Simulation summary

KNbF6 (Fm-3m)
functional: PBEsol
shear modulus: 5 GPa
Young's modulus (Y): 14 GPa

MgHf3Zn2Al18 (Pmmm)
functional: r2SCAN
formation energy from the elements: -0.20 eV per atom

Fe14GaSi (P4/mmm)
functional: r2SCAN
formation energy from the elements: -0.04 eV per atom

Ti2AuGa5 (P4/mmm)
functional: r2SCAN
magnetic moment per atom: 0.00 μB per atom